Q: What does HSEsol give for the (010) ScIn2N3 surface (Immm, no. 71) (t_film = 7.0 Å)?
A: The electron affinity is 3.12 eV.

Q: What does mTASK give for the (010) SrAuSbTe3 surface (P21/m, no. 11) (t_film = 11.0 Å)?
A: The electron affinity is 3.16 eV.

Task: estimate the r²SCAN result for the (100) surface of K2MgGeSe4 (I-42m) (11.9 Å film).
Answer: electron affinity 3.55 eV

Task: estimate the HISS+SOC result for the (100) surface of InGaWO6 (P-421m) (7.0 Å film) (remark: doubtful: the cells may differ in a second way, such as a distortion that only some of them made, so their differences needn't come from the stated change).
Answer: electron affinity 4.76 eV

Task: estimate the r²SCAN+rVV10 result for an atomically thin sheet of ZrTeHI (remark: doubtful).
Answer: electron affinity 2.76 eV

Task: estimate the r²SCAN+D4 result for the (100) Li2CdSiS4 surface (I-4, no. 82) (t_film = 14.0 Å).
Answer: electron affinity 2.80 eV

Q: What does r²SCAN give for the (100) CaCu2GeS4 surface (I-42m, no. 121) (t_film = 5.8 Å)?
A: The electron affinity is 3.56 eV.

Q: What does SG4 give for the (001) In2SnO5 surface (Cmcm, no. 63) (t_film = 10.5 Å)?
A: The electron affinity is 4.90 eV.